Simulation summary

amorphous InGaZnO4 of low density (5.53 g/cm³), Zn atom (bonded to 4 O; 3.16 Å from the defect) at an O vacancy (charge +2; the missing O was bonded to 1 Ga and 2 Zn; nearest metals Zn at 2.3 Å, Ga at 2.3 Å, Ga at 3.0 Å, Zn at 3.2 Å and Ga at 3.8 Å) by r2SCAN (remark: not checked against measurements; a learned potential made the glass; includes a lasting rearrangement of the glass; without the cell's charged background, about 0.2 eV higher per unit of positive charge; with the core hole its sign may differ) -> initial-state chemical shift of the Zn 1s binding energy from its mean in the defect-free film 0.17 eV, initial-state chemical shift of the Zn 1s XPS binding energy from the same atom's defect-free value 0.44 eV
α-quartz SiO2 in P3221, N on O's site next to interstitial Li, charge +1, C1 symmetry, atom: the defect's N, with 2 Si and 1 Li as neighbours by r2SCAN -> Einstein frequency along the stiffest axis (all other atoms fixed) 943 cm-1, second-highest vibrational wavenumber from the single-atom partial Hessian (all other atoms frozen) 494 cm-1, Einstein wavenumber along the softest principal axis (all other atoms fixed) 373 cm-1